{"compound": "LaMn₂Zn₃", "space_group": "Cmcm", "method": "PBE", "magnetic moment [μB per atom]": 1.06}
{"compound": "Fe₂CoNi₂", "space_group": "I4mm", "system": "-2.4% [001] uniaxial strain", "method": "PBEsol", "magnetic moment [μB per atom]": 1.51}
{"compound": "tetragonal bilayer strontium ruthenate", "method": "r2SCAN", "magnetic moment [μB per atom]": 0.34}
{"compound": "Ca₂FeGe₂O₇", "space_group": "P4̄2₁m", "method": "PBE+U", "magnetic moment [μB per atom]": 0.00}
{"compound": "NiCl2", "system": "sheet, +1.2% biaxial strain in its plane", "method": "PBE+U", "magnetic moment [μB per atom]": 0.67}
{"compound": "MnCoPdNi", "space_group": "Pmmm", "system": "(001)-plane biaxial strain: +1%", "method": "r2SCAN", "magnetic moment [μB per atom]": 1.65}
{"compound": "FeSn2", "space_group": "Fmmm", "method": "PW91", "magnetic moment [μB per atom]": 0.00}
{"compound": "Ba5ScMn2O10", "space_group": "I4/mmm", "method": "r2SCAN", "magnetic moment [μB per atom]": 0.39}
{"compound": "WVSSe₃", "space_group": "P3m1", "method": "PBE+D3(BJ)", "magnetic moment [μB per atom]": 0.15}
{"compound": "NbMnPb", "space_group": "P6̄2m", "system": "lattice fixed to that of NbMnGe", "method": "vdW-DF-cx", "magnetic moment [μB per atom]": 0.24}
{"compound": "CoMnAs₂", "space_group": "Pmn2₁", "system": "at 16 GPa", "method": "PBE", "magnetic moment [μB per atom]": 0.21}
{"compound": "NbMnC", "space_group": "Pnc2", "method": "PBE", "magnetic moment [μB per atom]": 0.47}
{"compound": "LaFeO3", "space_group": "Pm-3m", "method": "PBE", "magnetic moment [μB per atom]": 0.59, "experiment": "LaFeO3 (orthorhombic perovskite, Pnma): saturation moment per atom 0.0088 μB (single crystal, in a saturating field, weak ferromagnetic moment of canted antiferromagnet, bulk)"}
{"compound": "ordered MnS₀.₅Se₀.₅", "space_group": "P3m1", "system": "(101̄0)-plane biaxial strain: +1.6%", "method": "PBE", "remark": "not the ground state", "magnetic moment [μB per atom]": 2.48}
{"compound": "Mn₆AuInC₂", "space_group": "P4/mmm", "method": "AM05", "magnetic moment [μB per atom]": 1.43}
{"compound": "Ag₂CoMnF₇", "space_group": "Imma", "method": "PBE+U", "magnetic moment [μB per atom]": 0.64}